- amorphous InGaO_x (In/Ga = 1/2), O atom (bonded to 1 In and 2 Ga; 1.83 Å from the defect) at an O vacancy holding two H (charge +2; as one H on metal and a hydroxyl; the missing O was bonded to 3 Ga; nearest metals Ga at 2.0 Å, Ga at 2.1 Å, Ga at 2.3 Å, Ga at 2.8 Å and Ga at 3.1 Å): r2SCAN (remark: such values missed their lab check; a learned potential made the glass) quadrupole coupling C_Q of ¹⁷O -4.27 MHz, field-gradient asymmetry η 0.43
- polar orthorhombic (Pca21) ZrO2 with Nd on 6.25% of the cation sites and compensating vacancies on 1.56% of the O sites, (111) film at 0% biaxial strain, one quasi-random Zr30Nd2O63 cell, uniform polarization reversal through the tetragonal structure: r2SCAN (remark: not checked against measurements) switching barrier 39.9 meV per formula unit, energy of the reversed state relative to the start, with the dopants left in place 29.3 meV per formula unit, spontaneous polarization (half the charge switched along c) 45.0 μC/cm²